First-principles data

At the r²SCAN level, Fe5B2P (I4/mcm) shows an unscreened Drude plasma frequency ħω_p of 3.66 eV, a smallest principal Drude plasma energy ħω_p of 3.39 eV, a lowest plasmon energy of 23.51 eV, a −ε1/ε2 at 633 nm of 0.10, a solar absorptance αs (opaque) of 42 % and a visible light transmittance of a 10 nm film of 28 %.
At the r²SCAN level, AlNiTb (#189) shows an unscreened Drude plasma frequency ħω_p of 3.55 eV, a smallest principal Drude plasma energy ħω_p of 2.81 eV, a lowest plasmon energy of 14.77 eV, a solar absorptance αs (opaque) of 41 %, a visible light transmittance of a 10 nm film of 21 % and a spectral width of the hyperbolic regime of 0.00 eV.
At the r²SCAN level, Al₃Ag₄Y₂ (#69) shows an unscreened Drude plasma frequency ħω_p of 4.38 eV, a smallest principal Drude plasma energy ħω_p of 3.78 eV, a lowest plasmon energy of 12.21 eV, a −ε1/ε2 at 633 nm of 0.04, a solar absorptance αs (opaque) of 40 % and a visible light transmittance of a 10 nm film of 22 %.
At the r²SCAN level, Ga₃AuNb₂ (#194) shows an unscreened Drude plasma frequency ħω_p of 2.65 eV, a smallest principal Drude plasma energy ħω_p of 2.08 eV, a lowest plasmon energy of 17.31 eV, a solar absorptance αs (opaque) of 45 %, a visible light transmittance of a 10 nm film of 18 % and a spectral width of the hyperbolic regime of 0.00 eV.